Simulation summary

Crystal; Space group; Functional; Binding energy Eb of the lowest-energy direct exciton [eV]; Lowest dipole-allowed exciton energy [eV]; BSE refractive index at 589 nm
Ag2TaNb5O16; P1; HSE06+BSE; 0.461; 2.764; 2.506